With optB88-vdW, we obtain for C6H9N3S2 (space group P2_1) (biaxial ε∥ = +1.5%, (001) plane) a calculated smallest direct gap of 1.797 eV.